| compound | system | method | remark | result |
|---|---|---|---|---|
| unpassivated In₀.₅Ga₀.₅As(110) surface | etch step HF(g) → F (on 1 Ga) + H (on 1 As) (HF splitting its H-F bond, starting over Ga and As), supercell cross-section 1.46 nm² | r2SCAN+rVV10 | the alloy is an ordered stand-in | fluorine–hydrogen separation in the transition state for the bond that breaks 1.32 angstrom; lower bound on the imaginary frequency of the transition state 806 cm-1 |
| amorphous In-Ga-Zn-O (In:Ga:Zn = 1:4:1) | O atom (neighbours Ga at 1.85 Å (which has 5 O), Ga at 1.85 Å (5 O), In at 2.07 Å (5 O); 3.45 Å from the defect) at interstitial H (charge -1; as H on metal; nearest metals In at 1.8 Å, Ga at 2.2 Å, Ga at 2.5 Å, Ga at 2.7 Å and In at 2.8 Å) | r²SCAN | such values missed their lab check; a learned potential made the glass; usually not the lowest form at this charge; includes a lasting rearrangement of the glass | ¹⁷O QCC (C_Q) 4.66 MHz; EFG asymmetry parameter η 0.62 |
| amorphous Ga-Zn-O with Ga:Zn = 5:1 | O atom (bonded to 2 Ga and 1 Zn; 3.71 Å from the defect) at interstitial H (charge -1; as H on metal; nearest metals Ga at 1.6 Å, Ga at 1.6 Å, Ga at 2.9 Å, Ga at 3.0 Å and Ga at 3.3 Å) | r²SCAN | such values missed their lab check; a learned potential made the glass; usually not the lowest form at this charge | ¹⁷O QCC (C_Q) 5.99 MHz; EFG asymmetry parameter η 0.52 |
| OH/H-terminated Si₀.₅Ge₀.₅(100) (OH on Si and H on Ge of each dimer, alternating sides along the row) | Cl atom (in Cl5Si2; bonded to Si; one of 5 alike) of the adsorbed product of the step O-H* + Si2Cl6 → O-Si(SiCl3)Cl2* + HCl (SiCl3 = trichlorosilyl), 0.82 nm⁻² coverage | r2SCAN on r2SCAN+rVV10 geometries | one random arrangement of the alloy; the product may have lower forms | ground-state Bader charge of Cl -0.75 e; Bader charge on Cl in the core-hole state, including the charge of the hole 0.01 e; core-hole-induced increase in the adsorbate's Bader electron count (overestimates CT) 0.12; spread of initial-state Cl 2p3/2 binding-energy shifts over like sites (maximum minus minimum) 0.21 eV |
| Hf_Ti-doped TiO₂ anatase (I41/amd) at 6.25% Ti-site occupancy (1.8×10^21 cm^-3) | periodic dopants in the neutral charge state, lattice vectors of the r2SCAN-relaxed undoped host, spin-orbit effects omitted | LAK on r2SCAN geometries | the same calculation in HSE06 missed its lab check | theoretical bandgap shift upon doping, measured between the host-like band edges 0.057 eV |
| Hf(OH)₂I₂ + H₂O → Hf(OH)₃I + HI (gas-phase protonolysis) | - | PW6B95-D3(BJ)//ωB97X-D3(BJ) | the same calculation in ωB97M-V missed its lab check on transition metals' reaction enthalpies | ΔH_rxn at 298 K 16.3 kJ/mol |
| oxygen vacancy with an added nitrogen atom near the interface of monoclinic HfO₂(001) deposited on amorphous SiO₂ | distance to interface 1 = 1.5 Å, in m-HfO₂ | HSE06 | one site in one model; the defect moves or rebonds away from this site; includes a wider rearrangement of the stack; this method missed its lab check | Et − EV (+5/+3, m-HfO₂) 0.62 eV; Et − EV (+3/+2, m-HfO₂) 1.16 eV |
| amorphous Ga-Zn-O with Ga:Zn = 1:2 | Zn atom (bonded to 4 O; 2.56 Å from the defect) at an O vacancy (charge +2; the missing O was bonded to 1 Ga and 2 Zn; nearest metals Zn at 2.3 Å, Zn at 2.6 Å, Ga at 2.9 Å, Zn at 3.1 Å and Zn at 3.1 Å) | r²SCAN | such values missed their lab check; a learned potential made the glass | ⁶⁷Zn quadrupolar coupling constant C_Q 17.4 MHz; EFG asymmetry parameter η 0.61 |